Calculated properties

[DFT-LDA] antiparallel bilayer of GaSe-type AlS on PtS2 sliding from AbC AccA to AbC BaaB stacking, bottom-up stacking notation, uppercase anions, strained into a commensurate 1×1 cell (remark: not checked against measurements): in-plane lattice parameter a = 3.516 Å, change in the electrostatic potential rise from the vacuum below to the vacuum above = -123.9 mV, magnitude of ΔP_2D/2 on switching (out-of-plane dipole per unit area) = 0.548 pC/m, sliding barrier per unit cell out of AbC AccA stacking = 20.68 meV per unit cell, area-normalized sliding barrier for sliding away from AbC AccA stacking = 1.931 meV Å⁻², sliding barrier out of AbC BaaB stacking = 15.09 meV per unit cell
[rev-vdW-DF2] parallel bilayer of GaSe-type AlS on HfS2 sliding from AbC AbbA to AbC BccB stacking, bottom-up stacking notation, uppercase anions, strained into a commensurate 1×1 cell (remark: not checked against measurements): in-plane lattice parameter a = 3.590 Å, change in the electrostatic potential rise from the vacuum below to the vacuum above = -56.7 mV, magnitude of ΔP_2D/2 on switching (out-of-plane dipole per unit area) = 0.251 pC/m, peak interlayer shear stress (out of AbC AbbA stacking) = 397 MPa
[DFT-LDA] a bilayer of ZrSSe (S-Zr-Se from the bottom) on ZrSSe (Se-Zr-S from the bottom) sliding from AcB CbA to AcB AcB stacking, sites lettered from the bottom, anions in capitals (remark: not checked against measurements): lattice constant set equal to that of the freestanding monolayer = 3.657 Å, sliding barrier (out of AcB AcB stacking) = 38.23 meV per unit cell, sliding barrier per area (out of AcB AcB stacking) = 3.300 meV/Å², sliding barrier (out of AcB CbA stacking) = 0.43 meV per unit cell, peak interlayer shear stress (out of AcB AcB stacking) = 525 MPa
[r2SCAN+rVV10] parallel bilayer GaS sliding from the AbbA BccB to the AbbA CaaC configuration, -4% in-plane biaxial strain, sites labeled bottom to top, uppercase for anions and lowercase for cations (remark: not checked against measurements): in-plane lattice parameter a constrained to the monolayer value with the stated strain applied = 3.433 Å, change in the electrostatic potential rise from the vacuum below to the vacuum above = 24.6 mV, magnitude of ΔP_2D/2 on switching (out-of-plane dipole per unit area) = 0.109 pC/m, interlayer binding energy per unit area = 16.09 meV Å⁻², interlayer sliding barrier = 10.57 meV per unit cell, energy barrier per unit area for interlayer sliding = 1.035 meV Å⁻²